DFT results

At the r²SCAN+rVV10 level, a W atom (bonded to 4 N, and to N of the surface) of intact adsorbed W(NtBu)2(NMe2)2 on TaN(100) (cubic, clean, distorted) (coverage 0.65 per nm²) (remark: the thin slab distorts; the surface is metastable, as it has a lower form; at best metastable, as a reacted form is lower; a bond of the surface opens) shows a shortest W–N bond length of 1.79 Å, a maximum W–N bond length of 2.23 Å, a length of the W-N bond to the substrate of 1.94 Å and a vertical position with respect to the top non-H surface atom prior to adsorption of 2.0 Å.